First-principles data

| formula | space group | case | method | remark | result |
|---|---|---|---|---|---|
| cubic ordered Ba0.5Sr0.5HfO3 | Fm-3m | under biaxial strain of -0.5% in the (111) plane | DFT (PBE) | - | energy relative to the unstrained cell 0.755 meV/atom; mean in-plane stress, positive in tension -1.513 GPa |
| tetragonal ordered Mg0.5Zn0.5O | I-42d | under biaxial strain of +0.5% in the (100) plane | rigid-ion Morse (force field) | - | energy relative to the unstrained cell 0.123 meV/atom; mean in-plane stress, positive in tension 0.329 GPa |
| orthorhombic ScGeSbTe4 | Cmme | under biaxial strain of +0.8% in the (001) plane | MACE-MPA-0 (machine-learned potential) | - | energy relative to the unstrained cell 0.854 meV/atom; mean in-plane stress, positive in tension 0.551 GPa |
| orthorhombic ordered Ga0.5In0.5As0.5Sb0.5 | Pmm2 | under +6.75% shear between [100] and [010] | PET-OMat-S (machine-learned potential) | - | energy relative to the unstrained cell 7.384 meV/atom; shear stress 1.176 GPa |
| orthorhombic ordered W0.5Mo0.5 | Cmmm | under biaxial strain of -1% in the (001) plane | DFT (PBE) | - | energy relative to the unstrained cell 4.809 meV/atom; mean in-plane stress, positive in tension -4.802 GPa |
| tetragonal ordered W0.5Mo0.5O3 | P4mm | under biaxial strain of -0.8% in the (001) plane | PET-OMat-S (machine-learned potential) | - | energy relative to the unstrained cell 2.395 meV/atom; mean in-plane stress, positive in tension -3.357 GPa |
| hexagonal GaN | - | under biaxial strain of +3.6% in the (11-20) plane | GFN1-xTB (tight binding) | - | energy relative to the unstrained cell 19.67 meV/atom; mean in-plane stress, positive in tension 6.420 GPa |
| monoclinic RuNiSi2 | P2_1 | under biaxial strain of -2% in the (001) plane | MACE-MPA-0 (machine-learned potential) | - | energy relative to the unstrained cell 9.777 meV/atom; mean in-plane stress, positive in tension -6.648 GPa |
| orthorhombic NbWV2O8 | Cmm2 | under biaxial strain of +2.4% in the (100) plane | SevenNet-0 (machine-learned potential) | doubtful: it relaxed to a cell whose proportions differ from the given one's by over 8% | energy relative to the unstrained cell 16.62 meV/atom; mean in-plane stress, positive in tension 9.212 GPa |
| orthorhombic InGa6Sb7 | Imm2 | uniaxial [010] strain of +1.5%, laterally clamped | DFT (PBEsol) | - | energy relative to the unstrained cell 1.771 meV/atom; uniaxial stress, positive in tension 1.377 GPa |
| orthorhombic Pb2SnS2Se | Imm2 | +1% axial strain in the [100] direction | DFT (PBEsol) | - | energy relative to the unstrained cell 0.437 meV/atom; uniaxial stress, positive in tension 0.612 GPa |
| rhombohedral Cr2Te3 | R-3 | under biaxial strain of -0.5% in the (11-20) plane | MACE-MPA-0 (machine-learned potential) | - | energy relative to the unstrained cell 0.309 meV/atom; mean in-plane stress, positive in tension -0.387 GPa |
| monoclinic ordered Mg0.25Cd0.125Zn0.625O | Cm | under biaxial strain of +0.5% in the (001) plane | MACE-MPA-0 (machine-learned potential) | - | energy relative to the unstrained cell 0.298 meV/atom; mean in-plane stress, positive in tension 0.738 GPa |
| orthorhombic TaW6 | Fmmm | (010)-plane biaxial strain: +2%, cell clamped out of plane | SevenNet-l3i5 (machine-learned potential) | - | energy relative to the unstrained cell 24.70 meV/atom; mean in-plane stress, positive in tension 11.45 GPa |
| hexagonal SrNi2Ag3 | P6/mmm | under biaxial strain of -0.5% in the (0001) plane | MACE-MPA-0 (machine-learned potential) | - | energy relative to the unstrained cell 0.316 meV/atom; mean in-plane stress, positive in tension -0.530 GPa |
| monoclinic ordered Al0.5Ga1.5O3 | Cm | under biaxial strain of +1.5% in the (001) plane | GFN1-xTB (tight binding) | - | energy relative to the unstrained cell 3.925 meV/atom; mean in-plane stress, positive in tension 3.708 GPa |